formula, theory, remark, formation enthalpy [eV atom⁻¹]
zinc blende CoN, WC, doubtful: it includes the strain energy of another functional's geometry, 0.01